orthorhombic Ni2AuIn3 (Cmmm, No. 65) / GGA-PBE / longest distance from Au to its first shell of neighbours: 2.876 Å
orthorhombic PdAuSn4Sb4 (C222, No. 21), +1.2% uniaxial strain parallel to [010] / GGA-PBEsol / longest distance from Au to its first shell of neighbours: 2.910 Å / mean transverse strain: -0.347 %
orthorhombic AuIn (Cmmm, No. 65), pressurized to 6 GPa / GGA-PBE / longest distance from Au to its first shell of neighbours: 2.991 Å / change in volume: -8.457 %
orthorhombic Au2CuSn3 (Cmc2_1, No. 36), -1% (001) biaxial strain / GGA-PBE / longest distance from Au to its first shell of neighbours: 2.971 Å / strain normal to the (001) plane: 0.696 %
orthorhombic AuAg3In3Ga (Amm2, No. 38), -3% (010) biaxial strain / GGA-PBE (remark: doubtful) / longest distance from Au to its first shell of neighbours: 3.296 Å
orthorhombic NiAuSn8 (C222, No. 21), +1.5% uniaxial strain parallel to [001] / GGA-PBE / longest distance from Au to its first shell of neighbours: 2.956 Å / mean transverse strain: -0.307 %
Pd5AuSn2 (Amm2), at 8 GPa / GGA-PBEsol / longest distance from Au to its first shell of neighbours: 2.886 Å / change in volume: -4.040 %
orthorhombic AuSn4 (Ccce, No. 68), +2.4% uniaxial strain parallel to [001] / DFT-LDA / longest distance from Au to its first shell of neighbours: 2.867 Å / mean transverse strain: -0.759 %